Computed values

Crystal	Space group	Method	Result
Ti2Ta3B6	Cmmm	r2SCAN	V/N 10.3 Å³/atom
tetragonal Rh2MnMg	No. 123	r2SCAN	heat of formation -0.47 eV per atom